First-principles data

Within CCSD(T)//ωB97X-D3(BJ), the gas-phase dissociative ionization e⁻ + GeEt4 → GeEt3 + C2H5⁺ + 2 e⁻ (remark: not checked against measurements) is found to have a thermodynamic energy threshold E_thr at 0 K of 11.43 eV.

A palladium-for-molybdenum substitution in dimolybdenum nitride (I4₁/amd, #141) was studied in PBEsol on r²SCAN geometries (remark: not checked against measurements; the host's order may not be its lowest; the perfect host can distort, which makes this less sure; may not be converged with the cell's size), where its Pd impurity formation energy, referenced to bulk Pd and bulk Mo equals 0.86 eV.

amorphous Ga-Zn oxide (Ga:Zn = 5:1) (defect-free) was studied in r²SCAN with semicore states (remark: such values missed their lab check; a learned potential made the glass), where its highest average absolute ⁶⁷Zn quadrupole coupling constant C_Q of 8 quenched models equals 24.4 MHz, its 1σ sample-to-sample spread in the mean absolute ⁶⁷Zn quadrupolar coupling constant C_Q across 8 quenched samples equals 2.3 MHz, its mean size of the quadrupole coupling C_Q of ⁷¹Ga, mean over 8 quenched samples equals 17.9 MHz, its mean size of the quadrupole coupling C_Q of ⁷¹Ga, lowest of 8 quenched samples equals 16.6 MHz, its average magnitude of the ⁷¹Ga quadrupole coupling constant C_Q, maximum of 8 quenched samples equals 19.3 MHz and its 1σ dispersion of the mean absolute C_Q(⁷¹Ga) over 8 quenched samples equals 0.9 MHz.

GaS monolayer, free-standing, with one top-side S point vacancy and one V atom was studied in HSE06+rVV10 on r²SCAN+rVV10 geometries (remark: not checked against measurements; a trap on the path costs more to leave; from below, a trap on the path costs more to leave), where its top-to-bottom penetration barrier (E_b) from the as-landed adsorbed state equals 1.87 eV and its energy barrier for penetration through the sheet from below, measured from the landing site equals 1.19 eV.